MACE-MPA-0+D3(BJ) (machine-learned potential) gives ordered In0.5Ga0.25Al0.25P (Cm, No. 8) an average volume per atom of 23 Å³ per atom. PET-OMat-S (machine-learned potential) predicts that CuLaGe (P-6m2, No. 187) has an average volume per atom of 22 Å³ per atom. MS1 gives TiRb2Br4Cl2 (I4/mmm, No. 139) an average volume per atom of 33 Å³ per atom. PET-OMat-S (machine-learned potential) gives Hg4Mg2Se3S3 (P1, No. 1) an average volume per atom of 27 Å³ per atom.